Computed values

| Compound | Symmetry | Method | Field gradient Vzz (Cd) [×10²¹ V/m²] | Field gradient's asymmetry (Cd) | Field gradient Vzz (Be) [×10²¹ V/m²] | Field gradient's asymmetry (Be) | Quadrupole coupling size (Be) [MHz] | Highest NQR line (Be) [MHz] |
|---|---|---|---|---|---|---|---|---|
| CdBeTe2 | Pmc21 | r²SCAN+rVV10 | -3.30 | 0.48 | -0.067 | 0.91 | 0.085 | 0.048 |